Simulation summary

Within r²SCAN, Li3Ti4NbO12 (R3, rhombohedral) is found to have a compression modulus of 154 GPa.
Within HSE06, LiRhO2 (Fd-3m, cubic) is found to have a hole Fermi surface complexity factor (HSE06) of 4.1, a mh* in the lightest direction (HSE06) of 4.87 m_e, a maximum effective mass of holes over all directions with the HSE06 hybrid functional of 4.87 m_e, a minimum same-k energy spacing between the topmost valence band and the next near the valence band maximum in HSE06 of 0.00 eV, an assured hole Fermi surface complexity factor (HSE06) of 4.1 and an assured m*_DOS,h (HSE06) of 10.47 m_e.
Within r2SCAN+DMFT at 600 K, Sr3HfV2O9 (P-3m1, trigonal) (double counting: following, bands: r2scan, kelvin: 600) is found to have a resistivity change with the assumed scattering rate scaled by 0.1 of 54 %.
When GaN (hexagonal, P63mc) is measured, the density is 6.1 g/cm³ (293 K). When GaN (wurtzite, P63mc) is measured, the cohesive energy is 4.48 eV per atom. Within r²SCAN, GaN (Pm-3n) is found to have a theoretical density of 4.99 g cm⁻³, a ΔE vs. competing phases of 172 meV/atom and a cohesive energy of 4.30 eV atom⁻¹.